Simulation summary

Formula  Case  Method  Remark  Result
adlayer of atomic O on Si-terminated IrSi(011) (axes b < a < c)  periodic surface cell of 1.57 square nanometres  rev-vdW-DF2  not checked against measurements; the surface itself rearranges; may be far too high, as forms that rebuild the surface were set aside  mean formation energy per adsorbate (14.0 per nm², against O2(g)) -2.37 eV; mean formation energy per adsorbate (14.6 per nm², against O2(g)) -2.26 eV
an adlayer of CN on Si-terminated ZrSi2(021) (axes c < a < b)  0.92 nm² cell  RPBE//rev-vdW-DF2  not checked against measurements  mean formation energy per adsorbate (1.1 per nm², against CH4(g), NH3(g) and H2(g)) 2.36 eV; mean formation energy per adsorbate (3.3 per nm², against CH4(g), NH3(g) and H2(g)) 2.41 eV
adlayer of TiCp on Si-terminated C54-TiSi2(111)  periodic surface cell of 1.36 square nanometres  rev-vdW-DF2  not checked against measurements; lies above a mixture of thinner and denser layers in rev-vdW-DF2  mean formation energy per adsorbate (3.7 per nm², against Ti(s), CH4(g) and H2(g)) 3.80 eV
SiH3 adlayer on the Si-terminated Mo5Si3(110) surface  periodic surface cell of 1.01 square nanometres  optB88-vdW//rev-vdW-DF2  not checked against measurements; at best metastable in rev-vdW-DF2; a forced packing, past saturation  mean formation energy per adsorbate (9.9 per nm², against SiH4(g) and H2(g)) 0.06 eV
Cp adsorbates on Al3Ta(110) with Al termination  periodic surface cell of 1.86 square nanometres  rev-vdW-DF2  not checked against measurements  mean formation energy per adsorbate (0.5 per nm², against CH4(g) and H2(g)) 4.91 eV; mean formation energy per adsorbate (1.1 per nm², against CH4(g) and H2(g)) 4.92 eV; mean formation energy per adsorbate (1.6 per nm², against CH4(g) and H2(g)) 4.95 eV; mean formation energy per adsorbate (2.2 per nm², against CH4(g) and H2(g)) 4.97 eV; mean formation energy per adsorbate (2.7 per nm², against CH4(g) and H2(g)) 5.13 eV; mean formation energy per adsorbate (3.2 per nm², against CH4(g) and H2(g)) 5.21 eV
OH adsorbed on Pt(111)  periodic surface cell of 1.29 square nanometres  RPBE//rev-vdW-DF2  at best metastable in rev-vdW-DF2; lies above a mixture of thinner and denser layers in rev-vdW-DF2  mean formation energy per adsorbate (4.7 per nm², against H2O(g) and H2(g)) 0.92 eV
EtCp/Rh(211)  periodic surface cell of 1.07 square nanometres  rev-vdW-DF2  not checked against measurements; a forced packing, past saturation  mean formation energy per adsorbate (4.7 per nm², against CH4(g) and H2(g)) 6.35 eV
an adlayer of atomic P on Mo/Si-terminated tetragonal MoSi2(110)  1.25 nm² cell  optB88-vdW//rev-vdW-DF2  not checked against measurements  mean formation energy per adsorbate (0.8 per nm², against PH3(g) and H2(g)) -1.68 eV; mean formation energy per adsorbate (2.4 per nm², against PH3(g) and H2(g)) -1.53 eV; mean formation energy per adsorbate (5.6 per nm², against PH3(g) and H2(g)) -1.26 eV; mean formation energy per adsorbate (8.0 per nm², against PH3(g) and H2(g)) -0.97 eV; mean formation energy per adsorbate (11.2 per nm², against PH3(g) and H2(g)) -0.76 eV; mean formation energy per adsorbate (13.6 per nm², against PH3(g) and H2(g)) -0.59 eV
an adlayer of CH on Ni/Si-terminated NiSi(010) (axes b < a < c)  1.16 nm² cell  rev-vdW-DF2  not checked against measurements; the surface itself rearranges; lies above a mixture of thinner and denser layers in rev-vdW-DF2  mean formation energy per adsorbate (11.3 per nm², against CH4(g) and H2(g)) 1.64 eV
Cp adsorbates on CoSi2(111) with Si termination  periodic surface cell of 1.49 square nanometres  optB88-vdW//rev-vdW-DF2  not checked against measurements  mean formation energy per adsorbate (0.7 per nm², against CH4(g) and H2(g)) 5.44 eV; mean formation energy per adsorbate (1.3 per nm², against CH4(g) and H2(g)) 5.49 eV; mean formation energy per adsorbate (2.0 per nm², against CH4(g) and H2(g)) 5.50 eV; mean formation energy per adsorbate (2.7 per nm², against CH4(g) and H2(g)) 5.54 eV; mean formation energy per adsorbate (4.0 per nm², against CH4(g) and H2(g)) 5.77 eV; mean formation energy per adsorbate (4.7 per nm², against CH4(g) and H2(g)) 5.86 eV
CH3O adsorbed on Ni(111)  periodic surface cell of 0.85 square nanometres  optB88-vdW//rev-vdW-DF2  not checked against measurements  mean formation energy per adsorbate (1.2 per nm², against CH4(g), H2O(g) and H2(g)) 0.45 eV; mean formation energy per adsorbate (2.4 per nm², against CH4(g), H2O(g) and H2(g)) 0.48 eV; mean formation energy per adsorbate (4.7 per nm², against CH4(g), H2O(g) and H2(g)) 0.53 eV; mean formation energy per adsorbate (5.9 per nm², against CH4(g), H2O(g) and H2(g)) 0.65 eV; mean formation energy per adsorbate (7.1 per nm², against CH4(g), H2O(g) and H2(g)) 0.73 eV; mean formation energy per adsorbate (8.3 per nm², against CH4(g), H2O(g) and H2(g)) 0.78 eV
adlayer of IrCp on Ir(211)  periodic surface cell of 1.09 square nanometres  RPBE//rev-vdW-DF2  not checked against measurements; at best metastable in rev-vdW-DF2; a forced packing, past saturation  mean formation energy per adsorbate (4.6 per nm², against Ir(s), CH4(g) and H2(g)) 6.92 eV